First-principles data

formula	symmetry	functional	result
TlTmTe2	R-3m	r²SCAN+rVV10	largest phonon frequency in the Brillouin zone 162 cm^-1; maximum ωLO(Γ) 162 cm^-1; mean vibrational frequency 82 cm^-1; Debye temperature θD from the average phonon frequency 158 K; width of the largest phonon bandgap 0 cm^-1; zero-point energy 15.3 meV per atom
TiW3	Fm-3m	DFT-r2SCAN	largest phonon frequency in the Brillouin zone 309 cm^-1; mean vibrational frequency 179 cm^-1; Debye temperature θD from the average phonon frequency 344 K; width of the largest phonon bandgap 77 cm^-1; zero-point energy 33.4 meV per atom; specific heat at constant volume at 298 K 0.155 J/g·K
lithium propanoate (C3H5LiO2)	P21/c	r²SCAN+rVV10	largest phonon frequency in the Brillouin zone 3113 cm^-1; mean vibrational frequency 1099 cm^-1; Debye temperature θD from the average phonon frequency 2108 K; width of the largest phonon bandgap 1357 cm^-1; zero-point energy 204.4 meV per atom; specific heat at constant volume at 298 K 1.40 J/g·K
KHg(CN)2Cl·H2O	Pnma	r²SCAN+rVV10	largest phonon frequency in the Brillouin zone 3798 cm^-1; maximum ωLO(Γ) 3798 cm^-1; mean vibrational frequency 625 cm^-1; Debye temperature θD from the average phonon frequency 1199 K; width of the largest phonon bandgap 1277 cm^-1; zero-point energy 116.3 meV per atom
ZnGaVO4	C2/m	r²SCAN+U	largest phonon frequency in the Brillouin zone 695 cm^-1; mean vibrational frequency 368 cm^-1; Debye temperature θD from the average phonon frequency 707 K; width of the largest phonon bandgap 0 cm^-1; zero-point energy 68.5 meV per atom; specific heat at constant volume at 298 K 0.528 J/g·K
Sr2MnTaO6	P21/c	r²SCAN+U	largest phonon frequency in the Brillouin zone 843 cm^-1; mean vibrational frequency 315 cm^-1; Debye temperature θD from the average phonon frequency 605 K; width of the largest phonon bandgap 47 cm^-1; zero-point energy 58.6 meV per atom; specific heat at constant volume at 298 K 0.395 J/g·K
HfFe2Si2	Pbcm	DFT-r2SCAN	largest phonon frequency in the Brillouin zone 498 cm^-1; mean vibrational frequency 246 cm^-1; Debye temperature θD from the average phonon frequency 471 K; width of the largest phonon bandgap 35 cm^-1; zero-point energy 45.7 meV per atom; specific heat at constant volume at 298 K 0.316 J/g·K
Ca3As2P	P-62m	r²SCAN+rVV10	largest phonon frequency in the Brillouin zone 416 cm^-1; mean vibrational frequency 178 cm^-1; Debye temperature θD from the average phonon frequency 341 K; width of the largest phonon bandgap 114 cm^-1; zero-point energy 33.1 meV per atom; specific heat at constant volume at 298 K 0.464 J/g·K
lutetium hafnate (Lu2Hf2O7)	C2/m	DFT-r2SCAN	largest phonon frequency in the Brillouin zone 946 cm^-1; maximum ωLO(Γ) 946 cm^-1; mean vibrational frequency 328 cm^-1; Debye temperature θD from the average phonon frequency 630 K; width of the largest phonon bandgap 103 cm^-1; zero-point energy 61.0 meV per atom
CaZn2TeO6	R3	DFT-r2SCAN	largest phonon frequency in the Brillouin zone 733 cm^-1; maximum ωLO(Γ) 733 cm^-1; mean vibrational frequency 349 cm^-1; Debye temperature θD from the average phonon frequency 669 K; width of the largest phonon bandgap 47 cm^-1; zero-point energy 64.9 meV per atom
Cr2VSe4	C2/m	DFT-r2SCAN	largest phonon frequency in the Brillouin zone 289 cm^-1; maximum ωLO(Γ) 288 cm^-1; mean vibrational frequency 181 cm^-1; Debye temperature θD from the average phonon frequency 347 K; width of the largest phonon bandgap 0 cm^-1; zero-point energy 33.6 meV per atom
Ca2MgP2	Cmc21	DFT-r2SCAN	largest phonon frequency in the Brillouin zone 407 cm^-1; maximum ωLO(Γ) 407 cm^-1; mean vibrational frequency 213 cm^-1; Debye temperature θD from the average phonon frequency 409 K; width of the largest phonon bandgap 0 cm^-1; zero-point energy 39.6 meV per atom